According to DFT (PBEsol), the (110) surface of Y3ScIr4 (P4/mmm) (9.3 Å film) has a calculated bandgap of 0.00 eV.
According to HSE06 hybrid DFT, Sr2Ag2ZrS5 (C2/m) has a calculated bandgap of 1.19 eV.
At the r2SCAN meta-GGA level, Ga5AlPAs2Sb3 (Cm, monoclinic) shows a calculated bandgap of 0.34 eV.
According to HISS, B19 AuTi (Pmma, orthorhombic) has a calculated bandgap of 0.00 eV.
At the vdW-DF-C09 level, Ga3AlPd2La2Ge2 (C2, monoclinic) shows a calculated bandgap of 0.00 eV.
According to DFT (PBEsol), the (110) face of KCsSiH6 (F-43m, cubic) (5.7 Å thick) has a calculated bandgap of 2.25 eV.
According to HSE06 hybrid DFT, a (110) thin film of Al2Co3Mg (t ≈ 8 Å, outermost Al atoms replaced with In) has a calculated bandgap of 0.00 eV.
At the HSE06 hybrid DFT level, Ti2NiO5 (Cmcm, orthorhombic) shows a calculated bandgap of 3.23 eV.